tetragonal NH4InCl4 (space group No. 88)
functional: r2SCAN+rVV10
distance to the next valence band: 0.00 eV

monoclinic C4H16CoN11O3 (space group No. 15)
functional: r2SCAN+rVV10
energy above hull: 275 meV/atom
cohesive energy: 4.03 eV/atom
density: 1.88 g/cm³

Y8As3PTe4 (space group R-3m)
functional: r2SCAN+rVV10
mean Bader basin volume (Y): 16.2 Å³
mean Bader basin volume (As): 33.8 Å³
mean Bader basin volume (P): 32.1 Å³
mean Bader basin volume (Te): 39.8 Å³

Ba2IrPd3Sn4 (space group P-4m2)
functional: r2SCAN meta-GGA
elastic constant (C11): 121 GPa
elastic constant (C12): 46.0 GPa
elastic constant (C13): 67.4 GPa
elastic constant (C33): 99.1 GPa
elastic constant (C66): 10.8 GPa